DFT results

- amorphous In-Ga-Zn-O (In:Ga:Zn = 4:1:1), O atom (bonded to 4 In; 2.76 Å from the defect) at an O vacancy (charge 0; the missing O was bonded to 3 In and 1 Zn; nearest metals In at 1.9 Å, In at 2.0 Å, In at 2.4 Å, Zn at 2.7 Å and Ga at 3.6 Å): HSE06 on r2SCAN geometries (remark: such values missed their lab check; a learned potential made the glass; it may ionize in a larger cell) quadrupole coupling C_Q of ¹⁷O -2.63 MHz
- shorted FeCAP made of (001)-oriented Pca21 Hf<sub>0.5</sub>Zr<sub>0.5</sub>O<sub>2</sub> and W(110) electrodes, 8 cation planes thick, ordered alloy, bcc W strained to fit the film, abrupt single-domain model, polarization counted from cubic fluorite, with Ta in place of all the outermost cations and 1/2 O added for each outermost cation at its top interface, polarized toward the top interface: TASK on r2SCAN+rVV10 geometries (remark: the same calculation in HSE06 missed its lab check) electron barrier (interface that the polarization points away from) 1.86 eV, electron barrier (interface that the polarization points toward) 1.52 eV, hole barrier (interface that the polarization points away from) 3.48 eV, hole barrier (interface that the polarization points toward) 3.82 eV
- ordinary bond between two As atoms in the near-interface region of Al<sub>2</sub>O<sub>3</sub> on (001)-oriented, As-terminated In<sub>0.5</sub>Ga<sub>0.5</sub>As, 1.2 Å into the In0.5Ga0.5As from interface 1, the upper As-terminated (001) face of In0.5Ga0.5As against Al2O3, total charge +1, reaction: among the atoms of As-H-As, a step that breaks As-As and As-H and forms As-As, O-H and Al-O: r2SCAN + harmonic transition-state theory (remark: one path at one site in one model; a more direct path may be much lower; more than one step, with one saddle converged; only H's modes are counted; no tunnelling; not checked against measurements) kinetic isotope effect on the forward rate, hydrogen over deuterium (at 125 °C) 2.3, kinetic isotope effect on the forward rate, hydrogen over deuterium (at 400 °C) 1.8
- an intermediate of the gas-phase ligand exchange Pt(CH2CHCH2)2 + AlCl3 → Pt(CH2CHCH2)Cl + Al(CH2CHCH2)Cl2, singlet, with both the old and the new bonds: PBE0-D3(BJ)//ωB97X-D3(BJ) (remark: not checked against measurements) enthalpy at 298 K relative to the separated reactants -105.3 kJ/mol
- 3C-SiC, substitutional copper impurity at the carbon site, 1×10²⁰ cm⁻³ defects in the +3 charge state, Cu displaced on relaxation into an interstitial–vacancy-like pair, without phonon–carrier scattering: r2SCAN + T-matrix and Boltzmann transport (remark: this method missed its lab check on dopants that give free carriers; the defect's scattering is probably a little low) mean phonon-defect scattering rate (2 THz) 0.91 ns⁻¹, mean phonon-defect scattering rate (3 THz) 13 ns⁻¹, mean phonon-defect scattering rate (4 THz) 260 ns⁻¹, mean phonon-defect scattering rate (6 THz) 130 ns⁻¹, mean phonon-defect scattering rate (8 THz) 180 ns⁻¹, mean phonon-defect scattering rate (12 THz) 140 ns⁻¹
- α-cristobalite SiO<sub>2</sub>(101) surface with 4.9 single silanol groups per nm², band of the symmetric Mo-Cl stretch of Cl bonded to Mo (one mode per cell) at the reacting site before the step O-MoCl4* + H2O + H2O → O-MoCl3(OH)* + HCl + H2O (earlier: MoCl5 binds at O-H and loses Cl as HCl), supercell cross-section 1.6 nm²: r2SCAN+rVV10 mean length of the stretching bonds 2.253 Å, Cartesian force constant between the bond's two atoms (along the bond) 14.1 eV/Å²
- hydroxylated monoclinic ZrO2(-111), with 4.5 bridging OH per nm², reaction O-H* + MoCl5 → O-MoCl4* + HCl at a full inhibitor layer of butanethiol (bound by BuSH + OH* → C4H9S* + H2O; 3.0 per nm²), less one molecule per cell,, 1.33 nm² cell, gas at 10 Pa: transition-state theory on rev-vdW-DF2//r2SCAN+rVV10 (remark: not checked against measurements; from a constrained structure, not a true saddle; the true top may be higher; with estimated vibrations) log10 of the net rate per site in s⁻¹, ignoring competing reactions (250 °C) -1.4, log10 of the net rate per site in s⁻¹, ignoring competing reactions (400 °C) 1.9, log10 of the net rate per site in s⁻¹, ignoring competing reactions (550 °C) 2.1
- AlH<sub>2</sub>Br on the mixed aluminum/scandium-terminated Al<sub>3</sub>Sc (111) surface: RPBE//rev-vdW-DF2 (remark: the same calculation in rev-vdW-DF2 missed its lab check on binding energies; some starts fell apart, so it may be short-lived) harmonic free energy of adsorption at 10 Pa (200 °C) 0.14 eV, harmonic free energy of adsorption at 10 Pa (300 °C) 0.39 eV, harmonic free energy of adsorption at 10 Pa (400 °C) 0.64 eV
- (Mg, Hf)-codoped w-AlN with Mg on 8.33% and Hf on 8.33% of cation sites, (0001) film, 0% biaxial strain, one Al<sub>40</sub>Mg<sub>4</sub>Hf<sub>4</sub>N<sub>48</sub> SQS: r2SCAN+rVV10 density 4.073 g/cm³, effective polar phonon frequency (perpendicular to c) 644 cm-1, effective polar phonon frequency (along c) 551 cm-1
- hydroxylated α-phase Al<sub>2</sub>O<sub>3</sub>(0001) with 15.3 bridging OH per nm², after replacing 0.7 OH per nm² with F, reaction OH(surface) + 1/2 F2(g) → F(surface) + 1/2 O2(g) + 1/2 H2(g), 1.37 nm^2 surface supercell: HSE06//r2SCAN+rVV10 (remark: not checked against measurements) mean reaction energy (from zero up to this coverage) -1.05 eV
- ordered Hf<sub>0.5</sub>Zr<sub>0.5</sub>O<sub>2</sub> in Pc, #7, silver interstitial migration, an ordered alloy, path: the lowest for long-range travel along one line, charge +2: DFT-HSE06 (remark: a rival form or path lies close; the supercell may bias an open shell's anisotropy; not checked against measurements) lowest principal value of the saddle's elastic dipole less the ground state's orientation average (positive if it expands the crystal) -5.4 eV, middle principal value of the saddle's elastic dipole less the ground state's orientation average (positive if it expands the crystal) 3.2 eV, highest principal value of the saddle's elastic dipole less the ground state's orientation average (positive if it expands the crystal) 18.4 eV
- dissociative electron attachment to gas-phase GaCl<sub>2</sub>(NH<sub>2</sub>) yielding GaCl(NH<sub>2</sub>)⁻ + Cl: ωB97M-V//ωB97X-D3(BJ) (remark: not checked against measurements) thermochemical threshold energy at 0 K 2.01 eV